BiSbTe2Se2 [Cm], temperature: 600, bands: hse06, carriers: electrons, doping: 19
functional: r2SCAN's bands fitted to HSE06's (with spin-orbit coupling)
input bandgap (HSE06+SOC): 0.61 eV

AgCuZn₂Au₂Si₂Te₈ [P1, #1]
functional: r2SCAN's bands fitted to HSE06's (with spin-orbit coupling)
input bandgap (HSE06+SOC): 0.98 eV

wurtzite CdTe, temperature: 900, bands: hse06, carriers: electrons, doping: 19
functional: r2SCAN's bands fitted to HSE06's (with spin-orbit coupling)
input bandgap (HSE06+SOC): 1.26 eV

2H-LiTaSe2 [P63/mmc], temperature: 300, bands: hse06, carriers: holes, doping: 19
functional: r2SCAN's bands fitted to HSE06's (with spin-orbit coupling)
input bandgap (HSE06+SOC): 1.09 eV